First-principles data

- WGe2 (tungsten digermanide) (space group I4/mmm, tetragonal), (101) surface plane, slab thickness = 15.3 Å: PET-OMAD-S (machine-learned potential) γ_surf 1.72 J/m²